With r2SCAN+rVV10//rev-vdW-DF2, we obtain for SiIOC(CH3)(CHC(CH3)(O)) adsorbed on Si-terminated IrSi(011) (axes b < a < c) (remark: the same calculation in rev-vdW-DF2 missed its lab check) a ΔE$_f$ (references: CH$_4$(g), H$_2$O(g), SiH$_4$(g), HI(g), H$_2$(g)) of 0.91 eV.
Calculations on substitutional F at the O site in amorphous InGaZnO$_4$ (on O site, pre-defect bond distances 1.83 Å to Ga and 2.11/2.18/2.27 Å to In, E$_C$ − E$_F$ = 0, w.r.t. ½F$_2$ and ½O$_2$) with HSE06 (relaxed in HSE06) (remark: a learned potential made the glass; not checked against measurements; one site in one model) yield a ΔE$_f$ (charge +1) of -0.57 eV.